DFT results

compound, system, theory, remark, result
amorphous indium zinc oxide with an atomic In:Zn ratio of 1:3, "Zn atom (bonded to 4 O; 2.68 Å from the defect) at interstitial H (charge +1; as a hydroxyl; nearest metals Zn at 2.5 Å, Zn at 2.5 Å, Zn at 2.6 Å, Zn at 2.6 Å and Zn at 2.6 Å)", LAK on r²SCAN geometries, such values missed their lab check; a learned potential made the glass; includes a lasting rearrangement of the glass, electric quadrupole interaction constant C_Q(⁶⁷Zn) 18.6 MHz
gaseous ZrCp(OH), name: (cyclopentadienyl)(hydroxo)zirconium, ωB97M-V without VV10//ωB97X-D3(BJ), -, μ_tot 0.12 D
dissociative electron attachment to gas-phase SiCl2(NH2)2 forming NH2⁻ and SiCl2(NH2), -, CCSD(T)//ωB97X-D3(BJ), not checked against measurements, 0 K thermochemical threshold energy 4.06 eV
"Al replacing Zn, plus added H, near the interface of an amorphous Al2O3 layer on amorphous InGaZn4O7", 0.1 Å from interface 1 on the amorphous InGaZn4O7 side, HISS, one site in one model; one charge is only metastable; the glass itself may hold the carrier; the passivant doesn't stay bonded at the defect; its depth differs with its charge; the same calculation in HSE06 missed its lab check, "trap energy ET − EV for the +2/0 transition, with respect to the a-InGaZn4O7 valence band 3.78 eV"